First-principles data

| compound | space group | system | theory | remark | result |
|---|---|---|---|---|---|
| orthorhombic Sc5TiIn6 intermetallic | Immm | (001)-oriented surface, d_slab = 19.9 Å | HSE | - | density of states within about 0.2 eV of the Fermi level 0.424 states/eV per atom; spin polarisation near the Fermi level 19.43 %; largest spin moment on one atom 1.567 μB |
| cubic copper indium gallium oxide (CuInGa4O8) | F-43m | In_Ga⁰, 28 atoms/cell | r²SCAN | - | density of states within about 0.4 eV of the Fermi level 0.369 states/eV per atom; spin polarisation near the Fermi level -14.91 %; net spin moment of the cell 0.144 μB; largest spin moment on one atom 0.095 μB |
| monoclinic barium lanthanum oxide (Ba5LaO6) | C2/m | Va_Ba⁰ (site 3 of 3), 36-atom supercell, elemental reference states | MACE-MPA-0 (machine-learned potential) | - | defect formation energy 1.02 eV |
| trigonal LaPdSn intermetallic | P31m | - | HSE | - | density of states within about 0.4 eV of the Fermi level 0.275 states/eV per atom |
| Zn2MnPN4 | Fmm2 | In substituting for Zn, 1 in 8 | PBEsol+DMFT | - | largest lasting moment of a d shell in the paramagnet 4.347 μB; largest instantaneous moment of a d shell 4.423 μB |
| monoclinic MgY6Ru5 intermetallic | C2/m | Fe_Ru (site 3 of 3), 1/10 substitution | HSE | - | density of states within about 0.4 eV of the Fermi level 0.422 states/eV per atom; spin polarisation near the Fermi level -1.96 %; net spin moment of the cell 3.021 μB; largest spin moment on one atom 3.344 μB |
| Y2Te3 | Fddd | (001) surface, 19.3 Å film | DFT-LDA | - | ionization potential 5.14 eV |
| cubic CuIr3In8 intermetallic | Pm-3m | - | r2SCAN+D3(BJ)-ATM+SOC | - | volume 21.0 Å³ per atom |
| PdTi2Ge2 | P4/mbm | Pb substituting for Ge, 12.5% Pb | r²SCAN | - | lattice constant a 6.543 Å; lattice constant c 3.820 Å; mean distance from the doped site to its 9 nearest neighbours 2.779 Å; change in volume per atom 3.948 % |
| tetragonal YSc2Pd3 intermetallic | P4/mmm | - | r²SCAN | - | energy of formation -0.92 eV per atom |
| orthorhombic La2NTe | Cccm | - | HSE12s | - | density of states within about 0.4 eV of the Fermi level 0.460 states/eV per atom |
| TiMo2NbSe8 | Pmm2 | neutral Ti-on-Mo antisite (site 2 of 2), 24-atom cell, from the pure elements | DFT-LDA | doubtful: it includes the strain energy of another functional's geometry | defect formation energy -0.67 eV |
| BaFeRhP2 | I-4m2 | neutral Fe-on-Rh antisite, 25-atom cell | vdW-DF-cx | - | density of states within about 0.4 eV of the Fermi level 0.495 states/eV per atom |
| hexagonal Hf6HgBiPb intermetallic | P-6 | - | GGA-PBEsol | doubtful | energy of mixing from Hf6HgBi2 and Hf6HgPb2 in the P-62m structure -1.640 meV/atom |
| hexagonal yttrium palladium zinc silicide (Y3PdZn3Si2) | P-62m | (10-10)-oriented surface, d_slab = 5.9 Å | HLE17 | - | density of states within about 0.2 eV of the Fermi level 0.561 states/eV per atom |
| orthorhombic CaIrInGa2Al | Pmma | - | r2SCAN+SOC | - | energy of formation -0.55 eV per atom |